Crystal & Space group & Theory & Remark & Hole effective mass (harmonic mean over directions) [m₀] \\
\hline
VMnAl2 & F-43m & DFT-PBEsol & doubtful: the gap is so narrow that the bands may be inverted & 0.544 \\
tetragonal ordered CdS$_{0.8}$Se$_{0.2}$ & I-4 & BEEF-vdW & - & 0.287 \\